Computed values

compound, case, functional, net atomic charge of germanium in the Hirshfeld scheme [e], Hirshfeld charge on each H atom [e], trifluoromethyl group charge (Hirshfeld) [e]
gaseous GeH2(CF3)⁻, "singlet, anion of: dihydrido(trifluoromethyl)germanium", ωB97X-D3(BJ), -0.29, -0.15, -0.42